Computed values

Formula, Space group, System, Functional, Remark, Result
Ga₂AlAsTe₃, Cm, -, LDA, -, calculated E_gap 0.00 eV
α-SrSiO3, C2/c, "Ca substituting for Sr (site 2 of 2), 1 in 6", vdW-DF-C09, doubtful: it includes the strain energy of another functional's geometry, energy of substitution 0.18 eV
Pb₂SnBr₆, R3̄m, "Vac_Sn× defect, vs. pure elements, 36 atoms/cell", SCAN+rVV10, doubtful: it includes the strain energy of another functional's geometry, E_f 1.52 eV
Zr₄PtIn₃, P4/mmm, -, r2SCAN+D3(BJ)+SOC, -, density of states N(E) averaged over approximately EF ± 0.4 eV 0.692 states/eV per atom
Pd₃AuCu₄Sn₄, I4mm, -, r²SCAN, -, density ρ 10.07 g/cc; mean NN distance 2.693 Å; lattice parameter a 5.589 Å; lattice parameter c 13.15 Å; mean bond length at the Pd site for 9-fold coordination 2.736 Å; mean bond length at the Au site for 9-fold coordination 2.753 Å
Cs₂NaLaBr₅Cl, I4mm, -, GGA-PBEsol, doubtful: the cell and its end members may not have kept one structure, mixing enthalpy with respect to I4/mmm Cs₂NaLaCl₆ and I4/mmm Cs₂NaLaBr₆ 0.661 meV atom⁻¹
ZrHf2Se3S3, Cm, -, SevenNet-0+D3(BJ) (machine-learned potential), -, arithmetic mean of the Voigt and Reuss shear moduli 19.40 GPa; VRH-averaged elastic modulus E 48.96 GPa; Γ-point frequency of the computational cell's topmost phonon branch 309.1 1/cm; mixing enthalpy with respect to P3̄1m ZrHf₂Se₆ and P3̄1m ZrHf₂S₆ -0.274 meV atom⁻¹; Poisson's ratio (Voigt–Reuss–Hill average) 0.262
chi-WCo₃, -, -, PBEsol+DMFT, -, maximum long-time d-shell magnetic moment in the paramagnetic phase 0.217 Bohr magnetons; maximum instantaneous local moment of a d shell 1.452 Bohr magnetons
SrPt₂In₂, P2₁/m, -, HSE, -, formation energy -0.81 eV per atom
In2GaP3, Pmn21, "neutral P interstitial, 24-atom cell", r²SCAN, -, largest displacement of a host atom 1.171 Å
AgZnBi, C2/m, "Sb_Zn defect, sublattice concentration 1/8", r²SCAN, -, lattice parameter a 8.139 Å; cell parameter along the b axis 4.619 Å; lattice parameter c 8.381 Å; average distance from the dopant site to its 8 nearest neighbors 2.988 Å; relative change in volume per atom 3.315 %
Y₈C₃NSe₄, R3̄m, "P_Se defect (site 1 of 2), sublattice concentration 1/8", GGA-PBEsol, -, density of states N(E) averaged over approximately EF ± 0.4 eV 0.113 states/eV per atom
Ca₄LaSe₅, I4/mmm, -, r²SCAN, -, formation energy -2.29 eV per atom
HgTl(110) surface, Pm3̄m, film thickness 5.3 Å, r2SCAN+SOC, -, E_vac − EF 3.94 eV
K₄SnPbSe₂Te₂, Pm, -, GGA-PBEsol, -, formation energy -0.81 eV per atom
Rb3LaCl6, R-3, "Ba substituting for La, 1 in 4", SOGGA, doubtful: it includes the strain energy of another functional's geometry, energy of substitution 3.62 eV
In₈Sn(001) surface, I4/mmm, film thickness 7.5 Å, rMS-RPBEl, doubtful: it includes the strain energy of another functional's geometry, γ_surf 0.28 J m⁻²
Fe₅PtPd₄, P4/mmm, -, HISS, -, density of states N(E) averaged over approximately EF ± 0.2 eV 0.315 states/eV per atom; near-EF spin polarization -41.19 %; maximum site-projected spin moment 3.519 Bohr magnetons
Ir₂PdGa₃, P4/mmm, -, HISS, -, density of states N(E) averaged over approximately EF ± 0.2 eV 0.160 states/eV per atom
Ta₂WS₅Se, Cm, -, rVV10, -, formation energy -0.99 eV per atom
Ti2MnFeRh2Al2, P-4m2, "neutral Mn vacancy, 32-atom cell", HSE, -, density of states N(E) averaged over approximately EF ± 0.4 eV 0.050 states/eV per atom; near-EF spin polarization 5.50 %; total spin magnetic moment of the cell 5 Bohr magnetons; maximum site-projected spin moment 3.894 Bohr magnetons
Hf₂ZrVN₄, R3m, "Ta_Hf defect (site 2 of 2), sublattice concentration 1/8", GGA-PBEsol, "doubtful: the cells may differ in a second way, such as a distortion that only some of them made, so their differences needn't come from the stated change", density of states N(E) averaged over approximately EF ± 0.4 eV 0.373 states/eV per atom
FeNi₆, R3̄, -, GGA-PBEsol, -, second-order elastic constant C13 124.9 GPa; second-order elastic constant C33 429.7 GPa; second-order elastic constant C44 92.76 GPa; maximum site-projected spin moment 2.750 Bohr magnetons; Poisson's ratio (Voigt–Reuss–Hill average) 0.297; aggregate compressional wave velocity VP 6.321 km s⁻¹
Ba3ScNb2O9, P-3m1, "neutral Nb vacancy, 30-atom cell", HISS, -, density of states N(E) averaged over approximately EF ± 0.4 eV 0.329 states/eV per atom
Mo₅B₂P, Fmmm, -, vdW-DF3-opt1, -, density of states N(E) averaged over approximately EF ± 0.4 eV 0.656 states/eV per atom
Ta3Pd7Au2, I4/mmm, -, rev-vdW-DF2, -, density of states N(E) averaged over approximately EF ± 0.4 eV 0.476 states/eV per atom
Sc₈As₃PTe₃, R3̄m, "As_Te× defect, 30-atom supercell", vdW-DF3-opt1, -, density of states N(E) averaged over approximately EF ± 0.4 eV 0.573 states/eV per atom
Ti3CrCN3, R3m, "Sn substituting for Ti (site 1 of 3), 8.33% Sn", r²SCAN, -, density of states N(E) averaged over approximately EF ± 0.4 eV 0.296 states/eV per atom; near-EF spin polarization -13.68 %; total spin magnetic moment of the cell 10.07 Bohr magnetons; maximum site-projected spin moment 2.705 Bohr magnetons
ScNi, -, "(110) surface slab, around 9 Å in thickness", HSE, -, density of states N(E) averaged over approximately EF ± 0.2 eV 0.434 states/eV per atom
CuInBrI3, P1, "Te substituting for I (site 3 of 3), 1 in 15", GGA-PBEsol, -, total spin magnetic moment of the cell 1 Bohr magnetons; maximum site-projected spin moment 0.269 Bohr magnetons
La₆Ag₅Al, -, "(010) surface slab, thickness ≈ 8 Å, indexed as {110} in the underlying cubic cell, Mg substituted for the outermost Ag", r²SCAN, -, E_vac − EF 3.51 eV
Pd₂CoCuO₄, P2/m, -, HSE, -, calculated E_gap 0.00 eV